Calculated properties

amorphous In-Zn oxide (In:Zn = 1:2), Zn atom (bonded to 4 O at 1.93 to 2.11 Å), defect-free, quenched sample 2 by DFT (r2SCAN) (remark: such values missed their lab check; a learned potential made the glass) -> quadrupole coupling C_Q of ⁶⁷Zn 16.4 MHz, field-gradient asymmetry η 0.19
a-InGaZnO4 (cooling rate 3 K/ps), Zn atom (bonded to 5 O; 3.82 Å from the defect) at an O vacancy (charge +2; the missing O was bonded to 2 In, 1 Ga and 1 Zn; nearest metals In at 2.4 Å, In at 2.5 Å, Zn at 2.5 Å, Ga at 2.9 Å and Ga at 3.4 Å) by HSE06 on r²SCAN geometries (remark: such values missed their lab check; a learned potential made the glass) -> quadrupole coupling C_Q of ⁶⁷Zn 23.1 MHz